[rev-vdW-DF2] α-cristobalite SiO2(101) slab bearing 4.9 single silanols (≡Si-OH) per square nanometer of surface, band of the rock of CH3 bonded to C (mixed with the rock of CH2 bonded to C and N; the highest in wavenumber of 3 such; one mode per cell) at the reacting site after the step O-H* + SiMe3(NEt2) → O-SiMe2(NEt2)* + CH4, 1.6 nm² surface cell (remark: not checked against measurements; the product may have lower forms): surface-normal component of the infrared intensity per cell = 0.8 km/mol